crystal  symmetry  system  functional  remark  highest optical phonon frequency at Γ [cm^-1]
TiHfTaGe₆  P2, No. 3  at 3 GPa  r2SCAN meta-GGA  without LO-TO splitting  286
Nb₄MoC₂N₃  P6̄m2, No. 187  -  MACE-MPA-0 (machine-learned potential)  without LO-TO splitting  595
HfZrCo₂As₂  P4̄m2, No. 115  on the lattice of HfZrIr2As2  GGA-PBEsol  without LO-TO splitting  213
Al₃PAsSb  Cm, No. 8  -  PET-OMat-S+D3(BJ) (machine-learned potential)  without LO-TO splitting  423
BaMgPH  P6₃mc, No. 186  -  GGA-PBEsol  without LO-TO splitting  1141
Sn₃SeS₅  R3, No. 146  -  r²SCAN+D3(BJ)  without LO-TO splitting  336
Cu₂SnGeTe₄  Fmm2, No. 42  on the lattice of Na2SnGeTe4  MACE-MPA-0 (machine-learned potential)  without LO-TO splitting  152
MgZn2Ge3As6  C2  on the lattice of Zn2CdGe3As6  GGA-PBEsol  without LO-TO splitting  323